{"formula": "silicon (Si)", "case": "substitutional B impurity neighboring a substitutional Ga impurity, charge -1, spin 1/2, about C3v symmetry, nucleus: Si with 4 Si at 2.36 to 2.40 Å, 3.63 Å from the atom with the most spin, mean of 3 alike", "xc": "PBEsol on HSE06 geometries", "remark": "probably depends on the cell's size; the isotropic part lacks core polarization", "²⁹Si a_iso [MHz]": -14.7, "axial spin-dipolar term b of the ²⁹Si A-tensor (A∥ = a_iso + 2b) [MHz]": -4.44}
{"formula": "pristine NiAl (110) facet", "case": "Cl atom (bonded to Al and 2 Ni of the surface) of reacted SOCl2 (split into OS (on Al and Ni) and 2 × Cl (on Al and Ni)), surface concentration Γ = 1.08 nm⁻²", "xc": "RPBE ΔSCF on r2SCAN+rVV10 geometries", "remark": "not checked against measurements; other products may be lower", "Cl 2p3/2 XPS chemical shift referenced to Cl bonded to S in the free SOCl2 molecule after addition of the adsorbate-free surface's work function [eV]": -2.82}
{"formula": "Be/Si co-substituted wurtzite GaN with cation-site fractions of 16.7% Be and 16.7% Si", "case": "fully relaxed Ga32Be8Si8N48 supercell, one special quasi-random structure", "xc": "DFT-LDA", "remark": "the same calculation in r2SCAN+rVV10 missed its lab check", "basal-plane high-frequency permittivity ε∞,11, 3 ∥ c": 5.33, "ε∞ parallel to c": 5.52}
{"formula": "monoclinic HfO2(010) between W(110) electrodes", "case": "Hf atom (bonded to 5 O at 2.01 to 2.20 Å; 2.7 Å into the monoclinic HfO2(010) from the electrode's outer plane) in a stack", "xc": "r2SCAN meta-GGA", "remark": "one small model of the interface", "ground-state Bader charge of Hf [e]": 2.40, "occupancy gain of the atom carrying the core hole (states within about ±1 eV of EF)": 0.59}
{"formula": "amorphous InGaZnO4 generated with a cooling rate of 3 K/ps", "case": "O atom (bonded to 2 Ga and 2 Zn at 1.86 to 2.10 Å), pristine, quenched model 5", "xc": "LAK on r2SCAN geometries", "remark": "such values missed their lab check; a learned potential made the glass", "¹⁷O quadrupolar coupling constant C_Q [MHz]": 3.30}
{"formula": "amorphous In-Ga-Zn oxide (In:Ga:Zn = 1:1:2)", "case": "O atom (bonded to 1 Ga and 3 Zn at 1.89 to 2.19 Å), defect-free, quenched sample 2", "xc": "r2SCAN with semicore states", "remark": "such values missed their lab check; a learned potential made the glass", "¹⁷O quadrupolar coupling constant C_Q [MHz]": 2.49}
{"formula": "gaseous SnFI3", "case": "name: fluorotriiodotin", "xc": "ωB97M-V//ωB97X-D3(BJ)", "I 5p AO contribution to the excess-electron MO (optimized anion) [%]": 58, "Sn 5s AO contribution to the excess-electron MO (optimized anion) [%]": 30, "Sn 5p AO contribution to the excess-electron MO (optimized anion) [%]": 6, "√⟨r²⟩ of the excess-electron orbital at the anion's equilibrium structure [angstrom]": 2.9}
{"formula": "TaN", "sg": "P-6m2", "case": "Ti migration by the vacancy mechanism, on Ta's site, paired with a vacancy of Ta", "xc": "r2SCAN meta-GGA", "remark": "not checked against measurements", "Eb(solute–vacancy), with Eb > 0 for attraction [eV]": 0.12}